Calculated properties

We ran RPBE-D3//r2SCAN+rVV10 on adsorbed AlCl₃ on rutile TiO₂(110) after fluorination to 5.2 terminal plus 5.2 bridging F per nm² (non-dissociative adsorption, θ = 0.87 nm⁻²) (remark: not checked against measurements; the gap nearly closes, so it's sensitive to the cell and method; depends on the slab's thickness; counts from the monomer, though the vapour can be largely dimers; the surface is metastable, as it has a lower form) and found that its electronic adsorption energy ΔE_ads, exothermic negative is -0.91 eV. We ran a collision-limit estimate on PBE0-D3(BJ) on the gas-phase reaction ReCp(CO)2(PEt3) → ReCp(CO)2 + PEt3 (remark: not checked against measurements) and found that its maximum possible log10 k∞ at 200 °C, k∞ in s⁻¹ is -14.0, its maximum possible log10 k∞ at 300 °C, k∞ in s⁻¹ is -8.0 and its maximum possible log10 k∞ at 400 °C, k∞ in s⁻¹ is -3.8. We ran r2SCAN+rVV10 on HfO₂:Cd (Pca2₁, 9.38% cation-site substitution, 4.69% of O sites vacant for charge balance) (fully relaxed, single Hf₂₉Cd₃O₆₁ SQS) and found that its mean static k value at fixed strain is 23.6, its εa at fixed strain (static, long axis) is 20.5, its ε22(0), electronic plus ionic, at fixed strain is 22.7 and its εc at fixed strain (static, polar axis) is 27.5. We ran scalar-relativistic r2SCAN on an isolated system of one neutral calcium atom and one neutral rubidium atom (lowest-lying electronic state obtained) and found that its HOMO level at 0.6 Å separation is -2.67 eV, its HOMO level at 0.7 Å separation is -2.66 eV, its HOMO level at 0.8 Å separation is -2.47 eV, its HOMO level at 0.9 Å separation is -3.01 eV, its HOMO level at 1 Å separation is -3.80 eV and its HOMO level at 1.1 Å separation is -3.28 eV.